* CrAl in Imma, (110) surface, 11.0 Å film: TASK (remark: doubtful) density of states within about 0.2 eV of the Fermi level 0.464 states/eV per atom, spin polarisation near the Fermi level 16.99 %, largest spin moment on one atom 3.924 μB